IrMoO5(010) slab in #38, 3.9 Å film by DFT-PBE → average DOS within approximately ±0.2 eV of the Fermi level 0.254 states/eV per atom
ordered Zr0.5Ti0.5N(10-10) slab in #166, 3.6 Å film by DFT-PBE → average DOS within approximately ±0.2 eV of the Fermi level 0.713 states/eV per atom
C54 TiGe2 in Fddd, (100) surface, 7.5 Å film by PBE+rVV10L → average DOS within approximately ±0.2 eV of the Fermi level 0.840 states/eV per atom
CuZnAl4 in I422, (100) surface, 9.3 Å film by AM05 → average DOS within approximately ±0.2 eV of the Fermi level 0.386 states/eV per atom
Ti(001) slab in #225, 6.2 Å film by DFT-PBE → average DOS within approximately ±0.2 eV of the Fermi level 2.323 states/eV per atom
MnIrB4 in #25 by DFT-PBEsol → average DOS within approximately ±0.2 eV of the Fermi level 0.318 states/eV per atom
NiCu5 in C2/m by DFT-PBE → average DOS within approximately ±0.2 eV of the Fermi level 0.433 states/eV per atom
RuNiSi4(101) slab in #123, 9.5 Å film by DFT-r2SCAN → average DOS within approximately ±0.2 eV of the Fermi level 0.490 states/eV per atom